Ruthenium replacing aluminum in D03 AlCu3 (1 out of 8) was studied in r²SCAN+SOC, where its substitution energy equals 2.0 eV.
Molybdenum replacing germanium in CuAl2-type FeGe2 (1 out of 16) was studied in r²SCAN, where its substitution energy equals 0.6 eV.
Arsenic replacing selenium (3-fold site) in ZrCuKSe3 [Cmcm] (1 out of 18) was studied in PBEsol, where its substitution energy equals 1.7 eV.
Within SevenNet-0 (machine-learned potential), P substituting for S (site 2 of 2) in ZnIn2S2Se2 [P1] (1 in 10) is found to have a substitution energy of 1.3 eV.
Within r²SCAN+D3(BJ)+SOC, cadmium replacing indium in In2Ti5 [C2/m] (1 out of 8) (remark: doubtful: it includes the strain energy of another functional's geometry) is found to have a substitution energy of 0.8 eV.
Cr substituting for Ti in beta-Ti3Au [Pm-3n] (1 in 24) was studied in PBEsol, where its substitution energy equals 0.7 eV.
Within PBEsol, vanadium replacing niobium (12-fold site) in Nb5As4 [I4/m] (1 out of 15) is found to have a substitution energy of 0.3 eV.
Within r²SCAN, cadmium replacing gold (site 1 of 2) in AgAu3La2 [Fmmm] (1 out of 18) (remark: doubtful) is found to have a substitution energy of 0.6 eV.
Within PBEsol, hydrogen replacing oxygen (site 3 of 4) in beta-Sr2SiO4 (1 out of 16) is found to have a substitution energy of 6.4 eV.
Within r²SCAN+rVV10, Sn substituting for In (4-fold site) in In3AlSe6 [Cm] (1 in 12) (remark: doubtful: it includes the strain energy of another functional's geometry) is found to have a substitution energy of 0.7 eV.
Cadmium replacing indium (site 3 of 6) in In6AsSb5 [P1] (1 out of 18) was studied in LDA (remark: doubtful: it includes the strain energy of another functional's geometry), where its substitution energy equals 0.5 eV.
Lutetium replacing chromium in C11b AlCr2 (1 out of 18) was studied in r²SCAN (remark: doubtful), where its substitution energy equals 2.4 eV.
Within PET-MAD-S 1.6 (machine-learned potential), silicon replacing aluminum (next to 6 Al and 8 Ru) in Al4PtRu3 [Pmmm] (1 out of 16) is found to have a substitution energy of 0.0 eV.
Silicon replacing germanium in SnMn3Ge2 [P6/mmm] (1 out of 12) was studied in PBEsol, where its substitution energy equals -0.3 eV.
Silicon replacing tin (site 1 of 2) in SnS2 [R-3m] (1 out of 12) was studied in PET-OMAD-S (machine-learned potential) (remark: doubtful: it includes the strain energy of another functional's geometry), where its substitution energy equals -0.1 eV.
Within HSE06, platinum replacing gold (site 2 of 3) in CuAu3 [C2/m] (1 out of 24) (remark: doubtful: it includes the strain energy of another functional's geometry) is found to have a substitution energy of -0.2 eV.
Within HSE06, Sn substituting for Si in NiSi [Pmmn] (1 in 16) (remark: doubtful: it includes the strain energy of another functional's geometry) is found to have a substitution energy of 1.7 eV.
Ag substituting for Au (next to 10 Au and 2 Ni) in NiAu7 [Fm-3m] (1 in 28) was studied in r²SCAN, where its substitution energy equals -0.1 eV.
Fluorine replacing oxygen (next to 1 Ga and 1 Nb) in NbGaBa2O6 [P4/mmm] (1 out of 24) was studied in HSE06 (remark: doubtful: it includes the strain energy of another functional's geometry), where its substitution energy equals -0.9 eV.
Within r²SCAN, platinum replacing vanadium in paramontroseite VO2 [Pnma] (1 out of 8) is found to have a substitution energy of 6.1 eV.
Fluorine replacing oxygen (site 1 of 3) in Al4CaSrO8 [Imm2] (1 out of 24) was studied in PBEsol, where its substitution energy equals 2.2 eV.
Within SG4, Mo substituting for Nb in Nb2WCo9 [P4/mmm] (1 in 8) (remark: doubtful: it includes the strain energy of another functional's geometry) is found to have a substitution energy of 0.6 eV.
Within MS-PBEl, Y substituting for Ta in Ta3Sn [Pm-3n] (1 in 24) (remark: doubtful: it includes the strain energy of another functional's geometry) is found to have a substitution energy of 1.2 eV.
Within PBEsol, chlorine replacing iodine (site 2 of 2) in a sheet of Bi2SSeI2 (1 out of 12) is found to have a substitution energy of -0.4 eV.
Within r²SCAN+rVV10, iron replacing aluminum (site 2 of 2) in ordered CoGa0.25Al0.75 [Pmmm] (1 out of 12) (remark: doubtful) is found to have a substitution energy of 0.7 eV.
Within HSE06, nickel replacing platinum in L12-ordered PtFe3 (1 out of 8) (remark: doubtful: it includes the strain energy of another functional's geometry) is found to have a substitution energy of 0.2 eV.
Within LDA, Hf substituting for In (site 2 of 2) in monoclinic InVO4 [C2/m] (1 in 4) (remark: doubtful: it includes the strain energy of another functional's geometry) is found to have a substitution energy of -4.5 eV.
Gallium replacing titanium in AgTi2 [I4/mmm] (1 out of 18) was studied in r²SCAN, where its substitution energy equals -0.5 eV.
Zinc replacing copper in chalcopyrite InCuTe2 (1 out of 8) was studied in r²SCAN+D3(BJ)-ATM, where its substitution energy equals 0.3 eV.
Cobalt replacing magnesium in cubic MgO2 (1 out of 16) was studied in HSE06 (remark: doubtful: two programs disagree under PBEsol), where its substitution energy equals 2.4 eV.
Within r²SCAN+rVV10, Ni substituting for Pd in Y2RhPd [P4/mmm] (1 in 8) is found to have a substitution energy of 1.2 eV.
Within PBEsol, chromium replacing copper in chalcostibite CuSbS2 [Pnma] (1 out of 8) is found to have a substitution energy of 0.8 eV.